Calculated properties

| Crystal | Space group | Case | Functional | Remark | Result |
|---|---|---|---|---|---|
| Ni₃Pt₂Co₂ | #160 | (112̄0) face, d_slab = 5.2 Å | DFT (PBEsol) | doubtful: the cell isn't fully relaxed | net magnetic moment μ 0.92 μ_B/atom |
| ZnCrZr₂ | #123 | (110) face, d_slab = 9.2 Å | BEEF-vdW | - | work function φ 4.21 eV |
| NbTa₆N₇ | #6 | W replacing Ta (W_Ta) (site 2 of 3), substituted fraction x = 1/12 | DFT (PBEsol) | - | density of electronic states g(E) within roughly 0.4 eV on either side of the Fermi level 0.102 states/eV per atom |
| ordered Sc₀.₅Al₀.₅N | #129 | (001) face, d_slab = 8.4 Å | hybrid DFT (HSE06) | - | calculated smallest direct gap 1.911 eV |